First-principles data

compound  space group  functional  remark  V/N [A^3/atom]
Ti6SnPb  F4132  r2SCAN  -  18.1
DyIr2Si2  I4/mmm  PET-OMat-S (machine-learned potential)  -  16.6
SrCa4Au2  P21/m  PBEsol  -  31.3
Ti10B3C3Si4  P2/m  r2SCAN  -  12.9
Mg2Sc2Pd3Pt9  I4/mmm  HSE06  -  15.4
FeAlO4  I41md  PET-OMat-S (machine-learned potential)  not the ground state  9.8
ScNi2Cu4  I4/mmm  PBEsol  -  12.4
Li3CuCl4  R3m  MACE-MPA-0 (machine-learned potential)  -  21.2
SnPtS4  P2/m  r²SCAN+D3(BJ)  -  20.8
Sc3RhGaAl2Sn2  Amm2  r2SCAN  -  19.4
TaNb3Mn2Ru6  I4mm  MACE-MPA-0 (machine-learned potential)  -  15.4
NiBiSe  P213  PET-OMat-S (machine-learned potential)  -  20.3